crystal & space group & method & density of states N(E) averaged over approximately E$_F$ ± 0.2 eV [states/eV per atom] \\
\hline
Zr$_4$C$_2$AsSe & #187 & r²SCAN+SOC & 0.367 \\